Simulation summary

* NaAgPb2Cl6 in R3: r2SCAN+rVV10 magnetic moment per atom 0.00 μ_B/atom
* BeHf2Si in P21/m: r²SCAN magnetic moment per atom 0.00 μ_B/atom
* NaCs3O in P63/mmc: r2SCAN+rVV10 magnetic moment per atom 0.00 μ_B/atom
* bismuth telluride in R3m: rev-vdW-DF2 magnetic moment per atom 0.00 μ_B/atom
* Ag2I3Br4 in R-3m: vdW-DF3-opt2 magnetic moment per atom 0.00 μ_B/atom
* Li2BAsO4 in Pc: GGA-PBEsol magnetic moment per atom 0.00 μ_B/atom
* BiSbTe3 in R3m: HSE06+D3 magnetic moment per atom 0.00 μ_B/atom
* β-antimony tetroxide: r2SCAN+rVV10 magnetic moment per atom 0.00 μ_B/atom
* NbTaBi2O8 in C2: r2SCAN+rVV10 magnetic moment per atom 0.00 μ_B/atom
* ZnSb2 in P42/mnm: r2SCAN+rVV10 magnetic moment per atom 0.00 μ_B/atom
* PaAcC2 in R-3m: r²SCAN magnetic moment per atom 0.00 μ_B/atom
* SnCa2Ge3Te6 in Pm: rev-vdW-DF2 magnetic moment per atom 0.00 μ_B/atom
* thallium bismuth sulfide in Fd-3m: r²SCAN magnetic moment per atom 0.00 μ_B/atom
* CsAsSe2 in Cm: HSE magnetic moment per atom 0.00 μ_B/atom
* Cr2CdHgO8 in C2/m: r2SCAN+rVV10 magnetic moment per atom 0.00 μ_B/atom
* Ta3Ti2 in R-3m: r2SCAN+rVV10 magnetic moment per atom 0.00 μ_B/atom